Simulation summary

When a neutral Sn vacancy (site 1 of 2) in Mg3Sn2ZnO6 [Pm] (24-atom cell, from the pure elements) is calculated with HSE06+D3(BJ) (remark: doubtful: it includes the strain energy of another functional's geometry), the formation energy E_f is 1.90 eV.
We ran r2SCAN on the (110) surface of WAu [Pm-3m] (4.5 Å film) and found that its N(E) within ~0.2 eV of EF is 1.338 states/eV per atom.